Simulation summary

rev-vdW-DF2 run on TiGe3 in I4/mmm finished: density of states within about 0.2 eV of the Fermi level = 0.608 states/eV per atom, mean Fermi velocity = 4.617 10⁵ m/s